First-principles data

the gas-phase reaction TaCl4(NEtMe) → TaCl4(NHMe) + C2H4 / ωB97M-V//PBE0-D3(BJ) (remark: not checked against measurements) / Gibbs energy of reaction at 500 K and 1 bar: 2 kJ/mol / Gibbs energy of reaction at 700 K and 1 bar: -31 kJ/mol